{"compound": "LuCo2Ge2 (lutetium cobalt germanide)", "space_group": "#139", "system": "tantalum incorporated on the lutetium sublattice, 1 out of 5", "method": "r2SCAN+SOC", "substitution energy [eV]": 2.76}
{"compound": "Zr6GaBi2 intermetallic", "space_group": "#189", "system": "(10-10)-oriented surface, 6.6 Å thick", "method": "optPBE-vdW", "work function [eV]": 3.89}
{"compound": "HfCuSn intermetallic", "space_group": "#157", "system": "lithium incorporated on the copper sublattice, 1 out of 9", "method": "SOGGA", "remark": "doubtful: it includes the strain energy of another functional's geometry", "substitution energy [eV]": -0.35}
{"compound": "Cd3ZnSSe3", "space_group": "P3m1", "method": "evGW0@r2SCAN", "computed widest gap near the Fermi level [eV]": 1.501, "computed gap between filled and empty levels [eV]": 1.501}
{"compound": "Sr2ZnTe2F2", "space_group": "P-4m2", "system": "Cl substituting for F (site 2 of 2), 1 in 8", "method": "HSE", "computed widest gap near the Fermi level [eV]": 2.607, "computed gap between filled and empty levels [eV]": 2.607}
{"compound": "S5SeZn6", "space_group": "#21", "method": "Stillinger-Weber (force field)", "shear modulus (Hill average) [GPa]": 27.25, "Young's modulus (Hill average) [GPa]": 73.26, "Poisson's ratio (Hill average)": 0.344, "longitudinal speed of sound in a polycrystal [km/s]": 5.184, "transverse speed of sound in a polycrystal [km/s]": 2.525, "elastic Debye temperature [K]": 308.9}
{"compound": "rock-salt CTi", "space_group": "#225", "system": "silicon incorporated on the carbon sublattice, 1 out of 27", "method": "MS0", "density of states within about 0.4 eV of the Fermi level [states/eV per atom]": 0.141}
{"compound": "Sr5Ca intermetallic", "space_group": "#59", "system": "titanium incorporated on the calcium sublattice, 1 out of 4", "method": "GGA-PBEsol", "largest spin moment on one atom [μB]": 2.657}